First-principles data

According to r2SCAN+rVV10, the reaction Sr-O + HF → Sr-F + H-O of one molecule with one Sr-O bond in amorphous SrTiO3 (at one 2.59 Å bond picked as typical, with the attacked Sr bonded to 7 O, and the leaving O to 1 Ti and 3 Sr at angles of 106°, 110° and 118° to the bond, before the molecule comes) (remark: a learned potential made the glass) has a Bader atomic charge Q of the attacked strontium centre of 1.63 e and a partial charge (Bader) on the leaving O of -1.27 e.